Calculated properties

12R-Cs2NaAlF6 | DFT-r2SCAN | magnetic moment per atom 0.00 Bohr magnetons per atom
alpha-formamidinium tin iodide (Amm2) | r²SCAN+rVV10 | theoretical density 3.66 g/cc | energy above the convex hull of competing phases 64 meV per atom | cohesive energy per atom 3.43 eV atom⁻¹